| Crystal | Symmetry | Theory | Remark | Net moment [μB per atom] |
|---|---|---|---|---|
| HfGa8C7 | No. 166 | DFT-HSE06 | - | 0.00 |
| Zr8In | No. 139 | r²SCAN+rVV10 | - | 0.00 |
| LaPdSn2 | Cmcm | DFT-r2SCAN | - | 0.00 |
| CaPt3P | P4/nmm | DFT-r2SCAN | - | 0.00 |
| Ca3Al8ZrO16 | Cm | DFT-r2SCAN | the magnetic order is undecided | 0.07 |
| TmPaO4 | P4/mmm | DFT-r2SCAN | 4f moments left out | 0.00 |
| tetradymite (Bi2Te2S) | No. 166 | rev-vdW-DF2 | - | 0.00 |
| Al2CS | I-42d | DFT-HSE06 | - | 0.00 |
| K3ZnH5 | No. 140 | DFT-r2SCAN | - | 0.00 |
| NiAgSn2 | No. 164 | r²SCAN+rVV10 | - | 0.00 |
| Sr7RhRu8F48 | P1 | DFT-r2SCAN | the magnetic order is undecided | 0.11 |
| RuCuGe24Si32P6 | No. 1 | r²SCANh | - | 0.00 |
| CaCdSi2As4 | No. 82 | DFT-r2SCAN | - | 0.00 |
| Sc2MgGe2 | P4/mbm | DFT-r2SCAN | - | 0.00 |
| strontianite (SrCO3) | - | r²SCAN+rVV10 | - | 0.00 |
| YCu5Al7 | No. 44 | DFT-r2SCAN | - | 0.00 |